DFT results

## Ir1 Pt2 (P-3m1), Ir-site Fe (Fe_Ir), 1 of 9 replaced
SCAN+rVV10 results
D(E) averaged from about 0.4 eV below to about 0.4 eV above EF: 1.206 states/eV per atom
spin polarization near the Fermi level: 1.36 %
net spin magnetic moment per cell: 4.755 Bohr magnetons
maximum local spin moment: 3.462 Bohr magnetons

## Al7 Rh8 Sb1 (Cmmm), middle dopant–dopant configuration
DFT-HSE06 results
D(E) averaged from about 0.4 eV below to about 0.4 eV above EF: 0.216 states/eV per atom

## Ni2ZrGe2 (P4/nmm), Ga substituting for Ge (5-fold site), 1 in 16
DFT-PBEsol results
D(E) averaged from about 0.4 eV below to about 0.4 eV above EF: 0.544 states/eV per atom

## Pd1 Ti4 (I4/mmm), Ti-site Ta (Ta_Ti) (next to 1 Pd and 13 Ti), 1 of 20 replaced
DFT-HSE06 results
D(E) averaged from about 0.4 eV below to about 0.4 eV above EF: 0.724 states/eV per atom

## Al1 Ca3 Cu2 Ni6 (C2/m), neutral Ca monovacancy (V_Ca) (16-fold site), periodic cell with 36 atoms
DFT-PBEsol results
D(E) averaged from about 0.4 eV below to about 0.4 eV above EF: 0.697 states/eV per atom

## C2 N5 Nb2 W5 (P-6m2)
MGGAC results
D(E) averaged from about 0.4 eV below to about 0.4 eV above EF: 0.344 states/eV per atom

## Ni1 Rh2 Ti1 (P4/mmm), neutral Ni monovacancy (V_Ni), periodic cell with 32 atoms
r²SCAN+rVV10 results
D(E) averaged from about 0.4 eV below to about 0.4 eV above EF: 0.897 states/eV per atom

## Co9B2CSn3 (P-3m1)
r²SCAN-L results
D(E) averaged from about 0.4 eV below to about 0.4 eV above EF: 0.818 states/eV per atom

## Y8Ni4AlGa3 (I4/mmm)
BEEF-vdW results
D(E) averaged from about 0.4 eV below to about 0.4 eV above EF: 0.660 states/eV per atom

## La3Au2 (Fmmm)
DFT-HSE06 results
D(E) averaged from about 0.4 eV below to about 0.4 eV above EF: 0.879 states/eV per atom
Voigt–Reuss–Hill shear modulus: 21.09 GPa
Young's modulus E in the Hill approximation: 53.18 GPa
νH: 0.261
polycrystalline longitudinal sound velocity: 2.692 km/s
S-wave velocity of the polycrystalline material: 1.531 km/s

## LaAuAlGa5 (P4mm)
DFT-PBEsol results
D(E) averaged from about 0.4 eV below to about 0.4 eV above EF: 0.285 states/eV per atom
alloy formation enthalpy from the P4/mmm parent compounds LaAuGa6 and LaAuAl6: 26.18 meV per atom

## ZrTa2SiC4 (P3m1), Hf substituting for Zr, 1 in 4
DFT-PBEsol results
D(E) averaged from about 0.4 eV below to about 0.4 eV above EF: 0.439 states/eV per atom